Simulation summary

According to HSE06 on r²SCAN geometries, an O atom (bonded to 4 In; 3.46 Å from the defect) at interstitial H (charge +1; as a hydroxyl; nearest metals In at 2.4 Å, In at 2.6 Å, In at 2.7 Å, Ga at 2.8 Å and Ga at 2.8 Å) in amorphous In-Ga-Zn oxide (In:Ga:Zn = 4:1:1) (remark: such values missed their lab check; a learned potential made the glass; includes a lasting rearrangement of the glass) has a nuclear quadrupole coupling constant C_Q of ¹⁷O of -1.88 MHz.
According to HSE06 on r²SCAN geometries, an O atom (bonded to 2 In and 1 Ga; 2.75 Å from the defect) at an O vacancy with one H 2.9 Å away (charge -1; as H on metal; the missing O was bonded to 2 In and 2 Ga; the metals nearest to the vacant site are Zn at 0.9 Å, In at 2.2 Å, In at 2.4 Å, Ga at 2.6 Å and Zn at 3.4 Å) in amorphous 2:3:1 indium-gallium-zinc oxide (remark: such values missed their lab check; a learned potential made the glass; metals trap two of the electrons, and in HSE06 such forms are almost never as stable as charge +1) has a nuclear quadrupole coupling constant C_Q of ¹⁷O of 4.68 MHz.
At the HSE06 on r²SCAN geometries level, a Zn atom (bonded to 4 O; 3.54 Å from the defect) at interstitial H (charge -1; as H on metal; nearest metals Zn at 1.6 Å, Zn at 1.8 Å, Ga at 3.2 Å, Ga at 3.4 Å and Zn at 3.5 Å) in amorphous Ga-Zn-O with Ga:Zn = 1:2 (remark: such values missed their lab check; a learned potential made the glass; usually not the lowest form at this charge; includes a lasting rearrangement of the glass) shows a ⁶⁷Zn NMR quadrupolar coupling parameter C_Q of 21.6 MHz.
At the PBEsol level, the band of the antisymmetric Zn-O stretch of O bonded to Al and two Zn (one mode per cell) at the reacting site after the step AlMe2* → AlMe* + Me* (earlier: AlMe3 monomer dissociates at its bond to Me) on bare amorphous InGaZnO4 (cell area 1.2 nm²) (remark: not checked against measurements; one small patch, and a learned potential made the glass; the product may have lower forms; rough, from few k-points) shows an infrared intensity per cell, sum of the two in-plane polarizations of 190 km/mol.
According to HSE06, gallium interstitial close to the amorphous HfO2/amorphous In3GaZn2O8 interface (0.1 Å into the amorphous HfO2 from interface 2, bonded to 5 O at charge +3, Fermi level at the VBM of amorphous In3GaZn2O8, against α-Ga) (remark: one site in one model; includes a wider rearrangement of the stack; not converged with the cell's size; a hybrid's energy for a metal is a doubtful reference; not checked against measurements) has a defect formation energy in charge state +3 of -8.27 eV.
At the rev-vdW-DF2//r²SCAN+rVV10 level, the reaction SiH4(g) → SiH3* + H* (dissociative adsorption; SiH3 goes to the N atom and H to the Ga atom) at two top atoms that face each other across a trough (bare Ga and bare N) on adsorbate-free GaN(10-10) (1.32 nm² surface cell) (remark: not checked against measurements) shows a pre-reaction adsorption energy, negative when bound of -0.41 eV and an E_rxn (product vs. separated reactants) of -1.61 eV.
According to r²SCAN+rVV10, a free-standing (011) film of 8 cation layers cut from monoclinic (P21/c) HfO2 (with 3 × (O added as a peroxide) on each face per 37 Å² cell) (remark: not checked against measurements) has a surface stress perpendicular to the 5.09 Å cell edge (tensile positive) of 0.23 N/m.
At the HSE06 level, the C-Ge pair (C_O–Ge_Zr) in baddeleyite (ZrO2) (charge -1, spin 1/2, on the O site with 4 Zr at a mean 2.21 Å, about C1 symmetry, nucleus: Ge with 3 O at 1.81 to 1.87 Å and 1 C at 1.91 Å, part of the defect, 1.91 Å from the atom with the most spin) (remark: this charge is never the stable one; the isotropic part lacks core polarization) shows a smallest-magnitude principal value of the ⁷³Ge hyperfine tensor of 29.7 MHz, a ⁷³Ge hyperfine principal value A2 (ordered by magnitude) of 31.3 MHz and a ⁷³Ge principal hyperfine coupling constant (largest in magnitude) of 32.3 MHz.
According to PBEsol, Rh at the Σ5 (210)[001] symmetric tilt grain boundary in bcc Mo (one solute atom per 0.89 nm²) (remark: only its sign in r2SCAN was checked against measurements; the fracture surfaces are metastable) has an effect of solute on work of separation, per solute atom, Rice-Wang (positive = cohesion-enhancing, negative = embrittling), ground-state solute site on either fracture surface of -0.36 eV.
According to harmonic transition-state theory on r²SCAN+rVV10//rev-vdW-DF2, the reaction of adsorbed hfac with adsorbed CH3OH to give adsorbed Hhfac and adsorbed CH3O on Rh(100) (Hhfac: hexafluoroacetylacetone (enol), hfac: hexafluoroacetylacetonate) (remark: the same calculation in rev-vdW-DF2 missed its lab check on barriers) has a lg(k_rev/s⁻¹) at 300 °C, site-normalised, unit coverages of 10.6.
According to r²SCAN+rVV10, the reaction Si-O + HF → Si-F + H-O of one molecule with one Si-O bond in Y2Si2O7 in the amorphous state (at one 1.57 Å bond picked for a low transition state, with the attacked Si bonded to 4 O, and the leaving O to 1 Si and 2 Y at angles of 125° and 140° to the bond, at the transition state) (remark: a learned potential made the glass; other bonds change too; the highest of 2 saddles; the attacked bond doesn't fully break) has an imaginary wavenumber ν̃‡ with the spectator glass atoms fixed of 205 cm^-1, a distance between the attacked Si and the leaving O of 1.58 Å, a distance between the attacked Si and the F of the molecule of 3.07 Å, a F–H distance (F from the molecule, H the transferred atom) of 0.99 Å and an O(leaving)–H(transferred) distance of 1.58 Å.
According to r2SCAN, an O atom (bonded to 3 Ga; 3.56 Å from the defect) at an O vacancy holding one H (charge -1; as H on metal; the missing O was bonded to 2 Ga and 1 Zn; nearest metals Zn at 1.7 Å, Ga at 1.7 Å, Ga at 2.1 Å, Zn at 3.4 Å and Ga at 3.5 Å) in amorphous Ga-Zn oxide (Ga:Zn = 1:1) (remark: not checked against measurements; a learned potential made the glass; metals trap two of the electrons; without the cell's charged background, about 0.2 eV higher per unit of positive charge; with the core hole its sign may differ) has an O 1s BE shift (initial state only) vs. mean O BE of the defect-free film of 0.26 eV and an initial-state oxygen 1s core-electron binding energy minus that of the same atom without the defect of -0.13 eV.
At the RPBE//r²SCAN+rVV10 level, the ligand transfer F* + Ga(NMe2)3 → NMe2* + GaF(NMe2)2, which hands NMe2 to a top Al atom (originally bonded to 5 F) on surface site with coordination number 5 on α-AlF3(01-12) (1.92 nm² surface cell) (remark: r2SCAN+rVV10 missed its lab check on barriers; a higher saddle may lie on the way; a lower path may exist; other bonds change too; the saddle may be that of another motion) shows an effective activation energy Ea,eff (largest uphill climb from any state to a later one, desorption included) of 1.51 eV.
According to r²SCAN+rVV10, the added Zr atom (originally bonded to 6 F) carrying 1 OH (the surface has 1 F fewer) on β-ZrF4(100) with one added ZrF4 unit (1.54 nm² surface cell) has a Bader charge of the Zr atom of 2.84 e, a total Bader charge of the ligands of -0.63 e, an outward displacement Δz of the zirconium atom of -0.27 Å, a shortest bond length between the Zr atom and the surface of 2.12 Å and a remaining back-bond count of the Zr atom to the surface of 4.
At the DD-PBE0 on HSE06 geometries level, the Hf-O pair (Hf_Y–O_i) in bixbyite Y2O3 (defect charge 0, S = 1/2, Y position (6 × O, d_avg = 2.28 Å), ~C1 point symmetry) (remark: this charge is never the stable one) shows a net spin magnetization summed over all Hf sites of -0.01 electrons, a net spin magnetization summed over all O sites of 1.01 electrons and a net spin magnetization summed over all Y sites of 0.00 electrons.
At the rev-vdW-DF2 level, a parallel bilayer of GaSe-type AlSe on PtSe2 in AbC CaaC stacking (sites lettered from the bottom, anions in capitals, strained to a common lattice) (remark: not checked against measurements) shows an electrostatic potential difference (vacuum above minus vacuum below) of 120.1 mV.
At the harmonic transition-state theory on optB88-vdW//rev-vdW-DF2 level, the conversion of adsorbed CH3OH to adsorbed CH3O plus adsorbed hydrogen on Ru(0001) covered beforehand by 1.3 DMBD per nm² (1.59 nm² cell, dmbd: 2,3-dimethylbutadiene) (remark: the same calculation in rev-vdW-DF2 missed its lab check on clean surfaces' barriers) shows a decadic logarithm of the forward rate coefficient in s⁻¹ at 200 °C of 8.5, a decadic logarithm of the forward rate coefficient in s⁻¹ at 300 °C of 9.2, a decadic logarithm of the forward rate coefficient in s⁻¹ at 400 °C of 9.8 and a lg(k_rev/s⁻¹) at 300 °C, site-normalised, unit coverages of 4.5.
At the optB88-vdW on rev-vdW-DF2 geometries level, an ordered monolayer of the thiol C6H5F9S (R-SH → RS* + H*, R = 1H,1H,2H,2H-perfluorohexyl, H* on a surface anion) on bare AlN(10-10) surface (coverage 2.16 molecules nm⁻², 1 per surface cell) (remark: not checked against measurements) shows an average reaction energy per adsorbate (uncoated surface and gas as reference, negative = favourable) of -3.84 eV.
At the HSE06 level, F on Sb's site in free-standing monolayer antimonene (buckled honeycomb) shows a thermodynamically stable charge state with the Fermi level at mid-gap of 0.00 e, a largest stable q (signed) of 0.00 e and a lowest stable charge state of -1 e.
At the HSE06-D3(BJ)//r²SCAN+rVV10 level, the reaction In(OiPr)2* + F* + iPrOH(g) → In(OiPr)3* + HF(g) at a top In atom (originally bonded to 3 O and 3 F) on fluorinated (111) surface of cubic bixbyite In2O3, 3.4 F atoms/nm² (1.78 nm² surface cell) (remark: not checked against measurements; a state may be metastable) shows a ΔE of ligand uptake of 0.11 eV.
According to HSE06, the F-N pair (F_O–N_O) in θ-Al2O3 (C2/m, #12) (charge state -1, total spin 1/2, O sites with CN = 3 (avg. O–Al 1.83 Å) and CN = 4 (avg. 1.93 Å), point group ≈ C1) (remark: this charge is never the stable one) has a net spin magnetization summed over all Al sites of 0.56 electrons, a net spin magnetization summed over all F sites of 0.08 electrons, a net spin magnetization summed over all N sites of 0.00 electrons and a net spin magnetization summed over all O sites of 0.36 electrons.
At the PBEsol level, the band of the antisymmetric C-H stretch of CH3 bonded to N (the lower in wavenumber of 2 such; 2 modes per cell) at the reacting site after the step Hf(NMe2)4 → Hf(NMe2)3* + NMe2* on clean Ge(100)-p(2×2) with buckled dimers (cell area 1.3 nm²) (remark: not checked against measurements; another conformer than in r2SCAN+rVV10; the product may have lower forms; rough, from few k-points) shows an infrared intensity per cell, sum of the two in-plane polarizations of 51 km/mol.
According to rev-vdW-DF2, the elementary step CH3CH(CH3)OH* + * → CH3CH(CH3)O* + H* on Co(0001) has a stretched O-H bond length in the TS geometry (bond breaking) of 1.26 Å, a transition-state imaginary-mode wavenumber with immobile slab atoms, sign dropped of 1202 cm^-1, a total net Bader charge of the adsorbed species in the TS geometry of -0.32 e and an E_ZPE(TS) − E_ZPE(IS) of -0.19 eV.
According to HSE06 on r²SCAN geometries, an O atom (bonded to 4 In; 3.40 Å from the defect) at an O vacancy holding one H (charge -1; as H on metal; the missing O was bonded to 3 In and 1 Zn; nearest metals In at 2.0 Å, In at 2.0 Å, Zn at 2.3 Å, In at 2.7 Å and Zn at 3.2 Å) in amorphous 4:2:3 indium-gallium-zinc oxide (remark: such values missed their lab check; a learned potential made the glass; it may ionize in a larger cell; metals trap two of the electrons, and in HSE06 such forms are almost never as stable as charge +1) has a nuclear quadrupole coupling constant C_Q of ¹⁷O of 2.70 MHz.